First-principles data

Task: estimate the r²SCAN result for the (151) surface of Sc4TaC4 (space group C2/m).
Answer: surface energy 1.40 J/m2

Q: What does r²SCAN give for tetragonal ordered BeTe0.75Se0.25 (space group I-42m, no. 121)?
A: The volume is 21.2 Å³/atom.

Q: What does r²SCAN give for cubic LiHf3N4 (space group Pm-3m, no. 221)?
A: The volume is 11.0 Å³/atom.

Q: What does r²SCAN give for tetragonal CsScTe2 (space group I-42d, no. 122)?
A: The volume is 46.0 Å³/atom.

Q: What does r²SCAN give for triclinic barium bismuthate (BaBiO3) (space group P-1, no. 2)?
A: The formation energy is -1.92 eV/atom.

Q: What does GGA-PBEsol give for Hf3GeB4 (space group P-6m2)?
A: The bulk modulus is 207 GPa.

Task: estimate the DD-RSH-CAM with spin-orbit coupling result for tetragonal K8Tl3Nb2O6F9 (space group I4/mmm, no. 139).
Answer: calculated excess of the least direct gap over the band gap by DD-RSH-CAM 1.26 eV

Q: What does r²SCAN give for monoclinic Gd2MgGeO6 (space group P21/c, no. 14)?
A: The bulk modulus is 176 GPa.

Task: estimate the r²SCAN result for tetragonal Pd5HgP (space group P4/mmm, no. 123).
Answer: net magnetic moment 0.00 μB/atom

Task: estimate the r2SCAN+U result for tetragonal MnTiO4 (space group P4/m, no. 83).
Answer: density 3.81 g/cm³ and energy above competing phases 52 meV/atom

Q: What does r²SCAN give for tetragonal HfPd5Sb2 (space group I4/mmm, no. 139)?
A: The bulk modulus is 49 GPa.

Q: What does r²SCAN give for hexagonal TaW7C8 (space group P-6m2, no. 187)?
A: The density is 15.40 g/cm³, the energy above competing phases is 52 meV/atom, the cohesive energy is 7.98 eV/atom and the states at Fermi level is 0.22 per eV per atom.

Task: estimate the RPBE result for the (001) orthorhombic Y12RuGe8Si3 surface (space group Amm2, no. 38).
Answer: adsorption energy of N by RPBE -0.90 eV

Q: What does r²SCAN give for orthorhombic Mg2Sc2Zr6C3N7 (space group Cmmm, no. 65)?
A: The volume is 12.0 Å³/atom.

Q: What does r²SCAN give for TaW2Mo5Ge4Si12 (space group P4/mmm)?
A: The net magnetic moment is 0.00 μB/atom.

Q: What does r²SCAN give for tetragonal NaZr6AlBi (space group P4/nmm, no. 129)?
A: The volume is 23.9 Å³/atom.

Task: estimate the r²SCAN result for rhombohedral NaHf2B5 (space group R-3m, no. 166).
Answer: calculated band gap 0.00 eV

Q: What does r2SCAN+U give for the (130) surface of CaTi2O4 (space group Cmcm)?
A: The adsorption energy of H2O on a metal or metalloid ion is -0.82 eV, the adsorption energy of NH3 on a metal or metalloid ion is -0.74 eV and the adsorption energy of H2O on a metal or metalloid ion less that of NH3 is -0.08 eV.

Task: estimate the r²SCAN result for cubic MnCo (space group Pm-3m, no. 221).
Answer: largest atomic moment 3.02 μB, magnetisation 2.05 T, size of the spin polarisation at Fermi level 85 % and lead of parallel spins over the best other order 48 meV per magnetic atom

Q: What does r²SCAN give for orthorhombic HfW2N4 (space group Pbcn, no. 60)?
A: The electronic permittivity by r2SCAN is 12.07.

Task: estimate the the study of doping limits (r2SCAN+rVV10, against HSE06's band edges) result for trigonal thallous sulfide (Tl2S) (space group P31m, no. 157).
Answer: p-type doping limit above the valence-band top -0.31 eV

Q: What does r²SCAN give for Na26GaNb7O32 (space group P1)?
A: The bulk modulus is 73 GPa.

Q: What does r²SCAN give for NiGe2 (space group Cmce)?
A: The volume is 14.8 Å³/atom.

Task: estimate the r²SCAN result for tetragonal ErScAl (space group I4/mmm, no. 139) (remark: 4f moments left out).
Answer: net magnetic moment 0.00 μB/atom

Q: What does r²SCAN give for the (1-10) triclinic LaBN2 surface (space group P-1, no. 2)?
A: The ionization energy is 3.83 eV.

Task: estimate the r²SCAN result for the (001) monoclinic Mg3Zn5Pt4O16 surface (space group P2, no. 3) (remark: may be polar).
Answer: surface energy 1.66 J/m2

Task: estimate the r2SCAN+rVV10 result for the (30-1) surface of B5As3S3 (space group Cc) (remark: may be polar).
Answer: surface energy 1.20 J/m2

Q: What does r2SCANh give for cubic tribarium tungstate (Ba3WO6) (space group Fm-3m, no. 225)?
A: The volume is 17.2 Å³/atom.

Q: What does r²SCAN give for the (10-11) rhombohedral AcSi3 surface (space group R-3m, no. 166)?
A: The surface energy is 0.65 J/m2.

Q: What does the study of a defect (r2SCAN+rVV10, along one configuration coordinate) give for a boron atom occupying a carbon lattice site (BC) in monoclinic GeSi14C15 (space group Cm, no. 8)?
A: The room-temperature width of the acceptor's emission band is 0.34 eV and the defect's Huang-Rhys factor is 2.4.

Task: estimate the r²SCAN result for CaMn7O12 (space group Im-3).
Answer: formation energy -2.23 eV/atom

Q: What does r2SCAN+rVV10 give for the (101) surface of Hg5Cd12GeSe6S12 (space group P1)?
A: The surface energy is 0.40 J/m2.